Computed values

ScOs3B4 in Cmcm, #63, r2SCAN structure, axes a < c < b / PBEsol + Boltzmann transport with a constant mean free path (remark: not checked against measurements) / [ρ(B) − ρ(0)]/ρ(0) (orbital, B ⊥ J, mean of three axes, Bλ = 100 T nm) 0.53 % / [ρ(B) − ρ(0)]/ρ(0) (orbital, B ⊥ J, mean of three axes, Bλ = 1000 T nm) 28 % / longitudinal orbital magnetoresistance Δρ/ρ at Bℓ = 100 T nm, averaged over three axes 0.19 % / longitudinal orbital magnetoresistance Δρ/ρ at Bℓ = 1000 T nm, averaged over three axes 9.3 %
unsupported 8-cation-layer HfO2 (101) slab cleaved from the tetragonal P42/nmc phase, indexed on a 3.6 × 3.6 × 5.2 Å cell, with 4 × (O replaced by 2 F) on each face per 45 Å² cell / r2SCAN+rVV10 (remark: not checked against measurements; it may have no barrier to the lower form; only metastable) / surface stress component parallel to the 7.13 Å lattice vector (positive = tensile) -0.37 N/m / surface stress τ transverse to the 7.13 Å unit-cell edge (τ > 0 tensile) 1.79 N/m / absolute shear surface stress along the 7.13 Å lattice vector 0.70 N/m
parallel PtS2 homobilayer with the stacking sequence AbC BcA, sites lettered from the bottom, anions in capitals / rev-vdW-DF2 (remark: not checked against measurements) / interlayer shear mode (SM) frequency for rigid layers 13.9 cm^-1 / wavenumber of the rigid-layer breathing mode 30.5 cm^-1
surface step H2* + Cl* → HCl* + H* on an Rh(111) slab carrying 7.0 preadsorbed Cl atoms per nm², 1.01 nm² cell / r2SCAN+rVV10//rev-vdW-DF2 (remark: the same calculation in rev-vdW-DF2 missed its lab check on clean surfaces' barriers; the slab's lower magnetic state isn't used; it binds differently on the clean surface; the clean surface's value is doubtful) / transition-state energy relative to that on the clean surface, both referenced to the gas phase 0.92 eV